{"compound": "Ru5Ta2As", "space_group": "No. 55", "system": "(100) slab, 13.5 Å thick", "method": "hybrid DFT (HSE06)", "calculated band gap [eV]": 0.00}
{"compound": "La2BaSe3", "space_group": "No. 164", "method": "AM05", "density of states within about 0.4 eV of the Fermi level [states/eV per atom]": 0.457}